Simulation summary

We ran HSE06 + Boltzmann transport with a constant relaxation time on PtPb3Bi (space group P42/mnm) (r2SCAN structure) (remark: the same calculation in r2SCAN missed its lab check on Hall coefficients for a constant mean free path; without dispersion, so weakly bound layers or chains may lie too far apart; the mean Hall coefficient's sign depends on the scattering that is assumed) and found that its 295 K ordinary Hall coeff. (low field, B along a, − for electrons, + for holes) is -1.28 ×10⁻¹⁰ m³/C, its low-field ordinary Hall coefficient R_H at 295 K for B ∥ c is -3.44 ×10⁻¹⁰ m³/C and its ordinary ⟨R_H⟩ (295 K, B → 0, orientation average) is -2.00 ×10⁻¹⁰ m³/C.
We ran r2SCAN + Boltzmann transport with a constant relaxation time on alpha-ThSi2-type LaGe2 (relaxed using the r2SCAN functional) (remark: this method missed its lab check on Hall coefficients for a constant mean free path) and found that its 295 K ordinary Hall coeff. (low field, B along a, − for electrons, + for holes) is -1.94 ×10⁻¹⁰ m³/C, its low-field ordinary Hall coefficient R_H at 295 K for B ∥ c is -8.35 ×10⁻¹⁰ m³/C and its ordinary ⟨R_H⟩ (295 K, B → 0, orientation average) is -4.07 ×10⁻¹⁰ m³/C.
When orthorhombic Lu6Ni2Ga (space group Immm) (r2SCAN-relaxed structure, a < b < c) is calculated with LAK + Boltzmann transport with a constant relaxation time (remark: the same calculation in r2SCAN missed its lab check on Hall coefficients for a constant mean free path; a component's sign depends on the scattering that is assumed), the 295 K ordinary Hall coeff. (low field, B along a, − for electrons, + for holes) is -0.826 ×10⁻¹⁰ m³/C, the ordinary low-field Hall coefficient R_H for B ∥ b at 295 K (negative for electrons) is 12.5 ×10⁻¹⁰ m³/C, the low-field ordinary Hall coefficient R_H at 295 K for B ∥ c is 7.70 ×10⁻¹⁰ m³/C and the ordinary ⟨R_H⟩ (295 K, B → 0, orientation average) is 6.45 ×10⁻¹⁰ m³/C.
We ran HSE06 + Boltzmann transport with a constant relaxation time on L12 Pt3In (space group Pm-3m) (r2SCAN structure) (remark: the same calculation in r2SCAN missed its lab check on Hall coefficients for a constant mean free path) and found that its normal Hall coefficient at 295 K (low field, negative for n-type conduction) is 2.71 ×10⁻¹⁰ m³/C.
We ran r2SCAN with spin–orbit coupling + Boltzmann transport with a constant mean free path on Nb2Se3 (space group P21/m) (r2SCAN structure, axes b < a < c) (remark: the same calculation in r2SCAN missed its lab check; a component's sign depends on the scattering that is assumed; so anisotropic that a polycrystal's value can lie far from the mean) and found that its ordinary ⟨R_H⟩ (295 K, B → 0, orientation average) is 1.82 ×10⁻¹⁰ m³/C.
We ran r2SCAN with spin–orbit coupling + Boltzmann transport with a constant mean free path on Sc5Pd4Si6 (space group Immm) (r2SCAN structure, axes a < b < c) (remark: the same calculation in r2SCAN missed its lab check; so anisotropic that a polycrystal's value can lie far from the mean) and found that its 295 K ordinary Hall coeff. (low field, B along a, − for electrons, + for holes) is -5.72 ×10⁻¹⁰ m³/C, its ordinary low-field Hall coefficient R_H for B ∥ b at 295 K (negative for electrons) is 6.10 ×10⁻¹⁰ m³/C, its low-field ordinary Hall coefficient R_H at 295 K for B ∥ c is 11.4 ×10⁻¹⁰ m³/C and its ordinary ⟨R_H⟩ (295 K, B → 0, orientation average) is 3.93 ×10⁻¹⁰ m³/C.
When rhombohedral SnMo6S8 (space group R-3) (relaxed using the r2SCAN functional) is calculated with r2SCAN with spin–orbit coupling + Boltzmann transport with a constant relaxation time (remark: the same calculation in r2SCAN missed its lab check on Hall coefficients for a constant mean free path; the mean Hall coefficient's sign depends on the scattering that is assumed), the 295 K ordinary Hall coeff. (low field, B along a, − for electrons, + for holes) is -5.59 ×10⁻¹⁰ m³/C, the low-field ordinary Hall coefficient R_H at 295 K for B ∥ c is -5.74 ×10⁻¹⁰ m³/C and the ordinary ⟨R_H⟩ (295 K, B → 0, orientation average) is -5.64 ×10⁻¹⁰ m³/C.
When tetragonal LaPtGe (space group I4_1md) (relaxed using the r2SCAN functional) is calculated with r2SCAN with spin–orbit coupling + Boltzmann transport with a constant relaxation time (remark: the same calculation in r2SCAN missed its lab check on Hall coefficients for a constant mean free path), the 295 K ordinary Hall coeff. (low field, B along a, − for electrons, + for holes) is 3.81 ×10⁻¹⁰ m³/C, the low-field ordinary Hall coefficient R_H at 295 K for B ∥ c is -1.02 ×10⁻¹⁰ m³/C and the ordinary ⟨R_H⟩ (295 K, B → 0, orientation average) is 2.20 ×10⁻¹⁰ m³/C.
When tetragonal ZrIn2 (space group I4_1/amd) (relaxed using the r2SCAN functional) is calculated with LAK + Boltzmann transport with a constant mean free path (remark: the same calculation in r2SCAN missed its lab check; a component's sign depends on the scattering that is assumed), the 295 K ordinary Hall coeff. (low field, B along a, − for electrons, + for holes) is 3.33 ×10⁻¹⁰ m³/C, the low-field ordinary Hall coefficient R_H at 295 K for B ∥ c is 4.66 ×10⁻¹⁰ m³/C and the ordinary ⟨R_H⟩ (295 K, B → 0, orientation average) is 3.78 ×10⁻¹⁰ m³/C.
When Y3Ni4B4C3 (space group I4/mmm) (r2SCAN structure) is calculated with HSE06 + Boltzmann transport with a constant mean free path (remark: the same calculation in r2SCAN missed its lab check), the 295 K ordinary Hall coeff. (low field, B along a, − for electrons, + for holes) is -5.42 ×10⁻¹⁰ m³/C, the low-field ordinary Hall coefficient R_H at 295 K for B ∥ c is -5.53 ×10⁻¹⁰ m³/C and the ordinary ⟨R_H⟩ (295 K, B → 0, orientation average) is -5.46 ×10⁻¹⁰ m³/C.
We ran r2SCAN + Boltzmann transport with a constant relaxation time on tetragonal BaMg2Si2 (space group I4/mmm) (relaxed using the r2SCAN functional) (remark: this method missed its lab check on Hall coefficients for a constant mean free path) and found that its 295 K ordinary Hall coeff. (low field, B along a, − for electrons, + for holes) is 29.5 ×10⁻¹⁰ m³/C, its low-field ordinary Hall coefficient R_H at 295 K for B ∥ c is -6.30 ×10⁻¹⁰ m³/C and its ordinary ⟨R_H⟩ (295 K, B → 0, orientation average) is 17.6 ×10⁻¹⁰ m³/C.
When orthorhombic LuCu2 (space group Imma) (r2SCAN-relaxed structure, a < b < c) is calculated with PBEsol + Boltzmann transport with a constant relaxation time (remark: the same calculation in r2SCAN missed its lab check on Hall coefficients for a constant mean free path), the 295 K ordinary Hall coeff. (low field, B along a, − for electrons, + for holes) is 0.157 ×10⁻¹⁰ m³/C, the ordinary low-field Hall coefficient R_H for B ∥ b at 295 K (negative for electrons) is 0.263 ×10⁻¹⁰ m³/C, the low-field ordinary Hall coefficient R_H at 295 K for B ∥ c is 1.90 ×10⁻¹⁰ m³/C and the ordinary ⟨R_H⟩ (295 K, B → 0, orientation average) is 0.774 ×10⁻¹⁰ m³/C.